At the DFT (LDA) level, half-Heusler ZrNiGe (F-43m) (+1.5% biaxial strain in the (001) plane) shows a ΔE vs. the undeformed cell of 6.609 meV/atom and a mean in-plane normal stress in the tension-positive convention of 4.532 GPa.
At the SevenNet-0 (machine-learned potential) level, monoclinic S₂SeTe₂Zn₅ (Cm) (+2% (001) biaxial strain, out-of-plane dimension fixed) shows a ΔE vs. the undeformed cell of 7.011 meV/atom and a mean in-plane normal stress in the tension-positive convention of 2.188 GPa.
At the PBEsol+D3(BJ) level, monoclinic Br₅ILi₂Te (Cm) (uniaxially strained by -1% along [100]) shows a ΔE vs. the undeformed cell of 0.356 meV/atom and a uniaxial tensile stress (negative in compression) of -0.395 GPa.
At the DFT-PBEsol level, tetragonal TaTe₄ (P4/mcc) (applied [110]–[001] shear of +3.38%) shows a ΔE vs. the undeformed cell of 1.005 meV/atom and a shearing stress (τ) of 0.364 GPa.
At the DFT-PBEsol level, GaNbO4 (C2/m) (-1.5% biaxial strain in the (001) plane) shows a ΔE vs. the undeformed cell of 6.156 meV/atom and a mean in-plane normal stress in the tension-positive convention of -5.412 GPa.
At the PET-OMat-S+D3(BJ) (machine-learned potential) level, orthorhombic GeMg₂N₄Sn (Pmn2₁) (-1.5% uniaxial deformation along [100], cell otherwise fixed) shows a ΔE vs. the undeformed cell of 2.457 meV/atom and a uniaxial tensile stress (negative in compression) of -4.165 GPa.
According to DFT-PBEsol, monoclinic Ag₂CO₃ (P2₁/m) (applied [001]–[010] shear of +0.75%) has a ΔE vs. the undeformed cell of 0.053 meV/atom and a shearing stress (τ) of 0.181 GPa.
According to DFT (r2SCAN), trigonal Al₃AsP₂ (P3m1) (uniaxially strained by +0.75% along [11̄00]) has a ΔE vs. the undeformed cell of 0.484 meV/atom and a uniaxial tensile stress (negative in compression) of 0.984 GPa.
At the DFT (LDA) level, trigonal Cd₂MgS₃ (P3̄m1) (+1.5% biaxial strain parallel to (0001)) shows a ΔE vs. the undeformed cell of 3.639 meV/atom and a mean in-plane normal stress in the tension-positive convention of 2.068 GPa.
At the rVV10 level, rhombohedral ordered GeSe₀.₅Te₀.₅ (R3m) (+3% uniaxial deformation along [11̄00], cell otherwise fixed) shows a ΔE vs. the undeformed cell of 4.914 meV/atom and a uniaxial tensile stress (negative in compression) of 1.791 GPa.
According to SevenNet-l3i5 (machine-learned potential), Fe2P-type GePd₂ (+3% (0001) biaxial strain, out-of-plane dimension fixed) has a ΔE vs. the undeformed cell of 25.91 meV/atom and a mean in-plane normal stress in the tension-positive convention of 8.312 GPa.
At the SevenNet-0 (machine-learned potential) level, In2PAs (P3m1) (+2.4% biaxial strain in the (0001) plane, other dimensions held) shows a ΔE vs. the undeformed cell of 10.40 meV/atom and a mean in-plane normal stress in the tension-positive convention of 2.299 GPa.
According to DFT-PBEsol, monoclinic ordered Cd₀.₅Hg₀.₅S (C2) (-1.2% biaxial strain parallel to (010)) has a ΔE vs. the undeformed cell of 1.639 meV/atom and a mean in-plane normal stress in the tension-positive convention of -0.999 GPa.
At the DFT-PBEsol level, orthorhombic Mg₂O₃Zn (Immm) (uniaxially strained by -0.8% along [001]) shows a ΔE vs. the undeformed cell of 0.622 meV/atom and a uniaxial tensile stress (negative in compression) of -2.206 GPa.
At the WC level, cubic F₆RbTc (Fm3̄m) (+1% biaxial strain parallel to (110)) shows a ΔE vs. the undeformed cell of 0.412 meV/atom and a mean in-plane normal stress in the tension-positive convention of 0.176 GPa.
At the CHGNet 0.3.0 (machine-learned potential) level, orthorhombic BaN₈OSi₆ (Imm2) (-1.2% biaxial strain parallel to (001)) shows a ΔE vs. the undeformed cell of 3.445 meV/atom and a mean in-plane normal stress in the tension-positive convention of -3.848 GPa.